Computed values

With the study of doping limits (r2SCAN, against HSE06's band edges), we obtain for Cu3POSe3 (space group Cm, no. 8) an n-type doping limit (E_CBM − EF) of 1.21 eV.
With the study of doping limits (r2SCAN, against HSE06's band edges), we obtain for BiTa3O9 (space group P21/m, no. 11) an n-type doping limit (E_CBM − EF) of 1.24 eV and an EF − EV at the p-type doping limit of 1.73 eV.
With the study of doping limits (r2SCAN+rVV10, against HSE06's band edges), we obtain for Na4TeO5 (space group P-1, no. 2) an n-type doping limit (E_CBM − EF) of -0.47 eV.
Calculations on TlPO4 (space group Cmcm) with the study of doping limits (r2SCAN+rVV10, against HSE06's band edges) yield an n-type doping limit (E_CBM − EF) of -0.75 eV.
With the study of doping limits (r2SCAN, against HSE06's band edges), we obtain for Na2MoTe4O12 (space group C2/c, no. 15) an n-type doping limit (E_CBM − EF) of 0.92 eV and an EF − EV at the p-type doping limit of 1.31 eV.
With the study of doping limits (r2SCAN, against HSE06's band edges), we obtain for Zn2BeO3 (space group Imm2) an n-type doping limit (E_CBM − EF) of -0.80 eV and an EF − EV at the p-type doping limit of 0.35 eV.
With the study of doping limits (r2SCAN, against HSE06's band edges), we obtain for ordered Ge0.125Si0.875 (space group I-42m, no. 121) an n-type doping limit (E_CBM − EF) of -1.32 eV and an EF − EV at the p-type doping limit of -1.40 eV.
Calculations on LiCu2PSe4 (space group I-4, no. 82) with the study of doping limits (r2SCAN, against HSE06's band edges) yield an n-type doping limit (E_CBM − EF) of 0.75 eV.